First-principles data

- orthorhombic SnGaAg<sub>2</sub>Sr [Imm2], neutral strontium monovacancy (VSr), relative to the pure elements, supercell of 25 atoms: SevenNet-0 (machine-learned potential) defect formation energy 2.52 eV
- tetragonal Al<sub>4</sub>Ga<sub>2</sub>AuLa [P4/mmm], cadmium at the gallium position (CdGa), 1/8 substitution: DFT (r2SCAN) a 4.363 Å, lattice constant c 8.229 Å, average bond length at the dopant site (5 nearest neighbors) 2.629 Å, relative change in volume per atom 0.980 %
- (001) orthorhombic In<sub>6</sub>Zr<sub>5</sub>Y surface [Immm], film 20.0 angstroms in thickness: SevenNet-l3i5 (machine-learned potential) specific surface energy 1.06 J/m^2
- orthorhombic IrYLa<sub>2</sub>O<sub>7</sub> [Ama2]: DFT (PBEsol) net magnetic moment μ 0.17 μB/atom
- TaVN [Cm]: DFT (r2SCAN) average distance from V to its 3 nearest neighbors 2.050 Å
- (110) cubic AlAuScLi surface [F-43m], film 6.8 angstroms in thickness: hybrid DFT (HSE06) workfunction 3.27 eV
- NiAu4 [I4/m]: EAM (force field) lowest optical phonon frequency at Γ (imaginary shown as negative) 69.20 1/cm
- Sr4Li4CuAg3O8 [Pm]: hybrid DFT (HSE06) average distance from Cu to its 2 nearest neighbors 1.824 Å, average distance from Ag to its 2 nearest neighbors 2.086 Å
- K5AuO2Te [P4/mmm], Pb substituting for Au, 1 in 4: BLYP total magnetic moment per cell 1.001 Bohr magnetons, largest on-site spin moment 0.156 Bohr magnetons
- rhombohedral SnInTe [R-3m]: PET-OMAD-S+D3(BJ) (machine-learned potential) volume per atom 33.5 Å^3/atom
- TiAuAl [F-43m], Ta substituting for Ti, 1 in 8: DFT (r2SCAN) substitution energy E<sub>sub</sub> 1.66 eV
- tetragonal Cu<sub>3</sub>AgSr<sub>2</sub>P<sub>4</sub> [P-4m2], neutral interstitial silver (Ag<sub>i</sub>), simulation box of 30 atoms: vdW-DF2 density of states N(E) averaged over approximately E<sub>F</sub> ± 0.4 eV 0.328 states/eV per atom
- RbAg2AuSe2 [C2/m]: SG4 electron effective mass m* 0.35 m₀
- tetragonal strontium hydride iodide [P4/nmm]: r2SCAN+D3(BJ) theoretical electronic band gap 3.74 eV
- orthorhombic Tl<sub>2</sub>CaO<sub>4</sub> [Cmcm], barium at the calcium position (BaCa), 1/6 substitution: DFT-LDA (remark: doubtful: it includes the strain energy of another functional's geometry) substitution energy E<sub>sub</sub> 0.87 eV
- tetragonal Pt<sub>2</sub>FeW [I4/mmm]: EAM (force field) VRH shear modulus G 42.68 GPa, Young's modulus (Voigt–Reuss–Hill average) 120.7 GPa, elastic stiffness coefficient c<sub>11</sub> 240.2 GPa, elastic stiffness coefficient c<sub>12</sub> 230.0 GPa, elastic stiffness coefficient c<sub>13</sub> 219.9 GPa, elastic stiffness coefficient c<sub>33</sub> 318.7 GPa
- monoclinic SnHgPb<sub>2</sub>Te<sub>4</sub> [P2/m]: DFT (r2SCAN) formation enthalpy -0.31 eV per atom
- Ca4Al6O13 [I-43m], Pb substituting for Al, 1 in 12: mBJ theoretical energy gap between occupied and unoccupied states 1.240 eV
- tetragonal Zn<sub>2</sub>AuBaGe [I4mm]: DFT (r2SCAN) a 4.444 Å, lattice constant c 11.14 Å
- tetragonal ZnLa<sub>2</sub>O<sub>2</sub> [I4/mmm], neutral zinc monovacancy (VZn), simulation box of 25 atoms: hybrid DFT (HSE06) density of states N(E) averaged over approximately E<sub>F</sub> ± 0.4 eV 0.403 states/eV per atom
- Ag<sub>3</sub>Mg, slab cut parallel to the (0001) plane, around 7 Å in thickness: BLYP density of states N(E) averaged over approximately E<sub>F</sub> ± 0.2 eV 0.206 states/eV per atom
- (10-10) hexagonal Zn<sub>3</sub>PdY<sub>3</sub>Ge<sub>2</sub> surface [P-62m], film 5.9 angstroms in thickness: DFT (PBEsol) density of states N(E) averaged over approximately E<sub>F</sub> ± 0.2 eV 0.646 states/eV per atom
- monoclinic In<sub>4</sub>HfMg<sub>3</sub> [C2/m], zinc at the magnesium position (ZnMg) (next to 4 Hf and 8 In), 1/12 substitution: hybrid DFT (HSE06) density of states N(E) averaged over approximately E<sub>F</sub> ± 0.4 eV 0.395 states/eV per atom
- monoclinic Ni<sub>7</sub>Pd<sub>5</sub> [C2/m]: DFT (PBEsol) density of states N(E) averaged over approximately E<sub>F</sub> ± 0.4 eV 1.520 states/eV per atom, spin polarisation of the electronic states near the Fermi level -62.60 %, largest on-site spin moment 0.800 Bohr magnetons